hexagonal BaPtZn(112̄0) surface (space group P6₃/mmc), t_film = 6.6 Å by HSE (remark: doubtful: it includes the strain energy of another functional's geometry) => surface energy per unit area 0.7 J/m2
tetragonal MnFe₂PdNi₂(110) surface (space group P4mm), t_film = 5.5 Å by GGA-PBEsol => surface energy per unit area 2.2 J/m2
tetragonal Ti₆CN₂(001) surface (space group P4₂/mnm), t_film = 13.7 Å by GGA-PBEsol => surface energy per unit area 3.0 J/m2
tetragonal Ir₈Pt(101) surface (space group I4/mmm), t_film = 13.9 Å by MACE-MPA-0 (machine-learned potential) => surface energy per unit area 2.8 J/m2
orthorhombic Hf₂B₃(100) surface (space group Cmcm), t_film = 3.4 Å by HSEsol (remark: doubtful: it includes the strain energy of another functional's geometry) => surface energy per unit area 3.6 J/m2
orthorhombic Cr₃GaC(110) surface (space group Cmcm), t_film = 5.4 Å by GGA-PBEsol (remark: doubtful) => surface energy per unit area 2.7 J/m2
monoclinic Au₄Ag₃Sn₂(110) surface (space group C2/m), t_film = 7.7 Å by MS1 (remark: doubtful: it includes the strain energy of another functional's geometry) => surface energy per unit area 0.7 J/m2
δ-Pd₂Al₃(112̄0) surface (space group P3̄m1), t_film = 6.3 Å by HSE (remark: doubtful: it includes the strain energy of another functional's geometry) => surface energy per unit area 1.5 J/m2